Calculated properties

[RPBE] Ni at the Σ7 (321)[-111] symmetric tilt grain boundary in fcc Cu, one solute atom per 0.96 nm² (remark: only its sign in r2SCAN was checked against measurements): Rice-Wang strengthening energy per solute atom (positive = strengthening, negative = embrittling), solute in its most stable site on either fracture surface = -0.01 eV
[RPBE] Ni substituting for Si at the coincidence interface of tetragonal MoSi2(110) with Ti-terminated TiN(111), one solute atom per 0.71 nm², matched at 4:9 surface cells, rotated by 0.1°, TiN strained by 0.9% and 0.6% (remark: the same calculation in r2SCAN missed its lab check; an idealized interface, with no sites tried inside the TiN; the conductor would break within itself first): Rice-Wang strengthening energy per solute atom (positive = strengthening, negative = embrittling), solute remaining on the TiN surface = 0.39 eV
[r²SCAN] Mn substituting for Si at the coincidence interface of C54 TiSi2(001) with Ru(0001), one solute atom per 0.79 nm², matched at 1:3 surface cells, rotated by 29.9°, Ru strained by 2% and 1.4%, with a the shortest axis and c the longest (remark: this method missed its lab check; an idealized interface, with no sites tried inside the Ru; the conductor would break within itself first): Rice-Wang ΔW_sep per solute, solute retained on the cleaved Ru surface (< 0 embrittling) = -0.09 eV, change in work of separation per area for cleavage that leaves the solute on ruthenium = -0.02 J/m^2
[r²SCAN] Ru substituting for Si at the coincidence interface of tetragonal MoSi2(110) with Ta-terminated WC-type TaN(0001), one solute atom per 0.71 nm², matched at 4:9 surface cells, rotated by 0.1°, TaN strained by 2.8% and 2.5% (remark: this method missed its lab check; an idealized interface, with no sites tried inside the TaN; may not be fully relaxed; the host has moments that may be an artifact; the conductor would break within itself first): Rice-Wang strengthening energy per solute atom (positive = strengthening, negative = embrittling), solute remaining on the TaN surface = 0.25 eV, ΔW_sep (solute on the TaN fracture surface) = 0.06 J/m^2
[RPBE] Cu-site Ag at the symmetric tilt grain boundary with (112) boundary plane and [1-10] tilt axis in θ-CuAl2, solute concentration at the boundary of 1 atom/0.83 nm² (remark: not checked against measurements; the fracture surfaces are metastable): Rice-Wang strengthening energy per solute atom (positive = strengthening, negative = embrittling), solute in its most stable site on either fracture surface = -0.32 eV
[GGA-PBEsol] V at the Mo/SiO2 coincidence phase boundary, (110) plane of Mo against the O-terminated (0001) plane of α-quartz SiO2, one solute atom per 1.19 nm², with SiO2 strained -0.9% and -4.3% to fit a 17:6 surface-cell match at 4.7° rotation (remark: the same calculation in r2SCAN missed its lab check; an idealized interface, with no sites tried inside the SiO2; the partner has distorted; the conductor would break within itself first; the fracture surfaces are metastable; the bare oxygen-rich face may have a lower form): Rice-Wang ΔW_sep per solute, solute retained on the cleaved Mo surface (< 0 embrittling) = 0.48 eV
[r²SCAN] interstitial B at the coincidence interface of tetragonal MoSi2(110) with N-terminated wurtzite AlN(000-1), one solute atom per 0.71 nm², matched at 4:9 surface cells, rotated by 0.1°, AlN strained by -2.8% and -3.1% (remark: this method missed its lab check; an idealized interface, with no sites tried inside the AlN; the fracture surfaces are metastable; the conductor would break within itself first; includes a transfer of charge that parted faces wouldn't have): Rice-Wang strengthening energy per solute atom (positive = strengthening, negative = embrittling), solute remaining on the AlN surface = -3.82 eV, ΔW_sep (solute on the AlN fracture surface) = -0.86 J/m^2
[r²SCAN] Al_Si at the Σ3 (111)[1-10] STGB in fluorite-structured NiSi2, solute concentration at the boundary of 1 atom/0.88 nm² (remark: not checked against measurements): Rice-Wang strengthening energy per solute atom (positive = strengthening, negative = embrittling), solute in its most stable site on either fracture surface = -0.58 eV, change in ideal work of separation per area, solute in its most stable free-surface site on either side = -0.11 J/m^2, surface segregation energy from a substitutional site in bulk NiSi2, solute at its most stable site on either fracture surface (negative if bound) = -0.01 eV